Simulation summary

One Ar atom in Si42C10O64 model of amorphous silicon oxycarbide containing 9 at.% carbon and no hydrogen was studied in rev-vdW-DF2 on r2SCAN+rVV10 geometries (remark: not checked against measurements; the glass is a bond-switching model), where its solution energy at the lowest site (from the free gas, negative if bound, median over 5 cells) equals -0.27 eV. Within r2SCAN+rVV10, a hexagonal wurtzite Al0.67Sc0.33N(0001) slab between the Co-terminated (001) surfaces of two CoAl electrodes shorted together (8 cation planes thick, ordered alloy with zigzag chains of the rarer cation, CsCl-type CoAl strained to fit the film, abrupt single-domain model, at the interface that the polarization points away from) (remark: not checked against measurements) is found to have an areal density of contacts from the film's N to the electrode's Co of 12.1 per nm², a shortest length of contacts from the film's N to the electrode's Co of 1.84 Å, a mean length of contacts from the film's N to the electrode's Co of 1.95 Å, an areal density of contacts from the film's Al to the electrode's Co of 12.1 per nm², a shortest length of contacts from the film's Al to the electrode's Co of 2.51 Å and a mean length of contacts from the film's Al to the electrode's Co of 2.77 Å. the gas-phase dissociation InMe3 → InMe2 + CH3 was studied in CCSD(T)//ωB97X-D3(BJ) (remark: not checked against measurements), where its bond dissociation energy at 0 K equals 2.72 eV. Within r2SCAN+rVV10//rev-vdW-DF2, the dissociation of SiBr2I2* into SiBrI2* and Br* on the Si-terminated TiSi(210) surface (lattice parameters b < c < a) (remark: not checked against measurements; an adsorbate has partly split) is found to have a reaction energy (each species adsorbed separately) of -0.93 eV. Within CCSD(T)//ωB97X-D3(BJ), the removal of one iodine atom from an isolated PtI2 molecule to leave PtI (remark: not checked against measurements; includes a large, rough spin-orbit shift) is found to have a bond dissociation energy at 0 K of 2.57 eV. Within LAK on r2SCAN geometries, an In atom (bonded to 5 O and 1 H; to 6 O without the defect; 2.03 Å from the defect) at an O vacancy holding one H (charge +1; as H on metal; the missing O was bonded to 4 In; nearest metals In at 2.0 Å, In at 2.1 Å, In at 2.4 Å, In at 2.4 Å and In at 3.7 Å) in amorphous form of In2O3 (remark: such values missed their lab check, which had only other elements; a learned potential made the glass) is found to have a quadrupole coupling C_Q of ¹¹⁵In of 93 MHz. Within r2SCAN, silicon carbide (space group P6_3mc) (4H, biaxial tension, εxx = εyy, σzz = 0, z ⊥ (11-20)) is found to have a lowest phonon frequency (over a small supercell's wavevectors without the translations, negative if imaginary, at 14% biaxial strain) of 5.30 THz. diffusion of the Si vacancy along the coincidence interface of Pnma NiSi(010) with two sheets of graphene (near-coincidence match of 4:21 surface cells, in-plane rotation 12.6°, misfit accommodated by straining graphene 2.4% and 1%) was studied in rev-vdW-DF2 (remark: the same calculation in r2SCAN missed its lab check; an idealized interface), where its migration barrier (along [100]) equals 1.21 eV, its migration barrier (along [00-1]) equals 1.21 eV, its migration barrier in the easiest direction minus the bulk's equals 0.28 eV and its migration barrier in the easiest direction minus the bulk's, plus the segregation energy equals -0.92 eV.